First-principles data

r2SCAN+rVV10 run on HfO2 with the monoclinic P21/c structure and dual cation substitution by La (6.25%) and W (3.12%), unstressed, disorder represented by a single Hf29La2WO64 quasirandom cell finished: mass density = 9.899 g/cc, effective polar optical phonon frequency = 328 cm^-1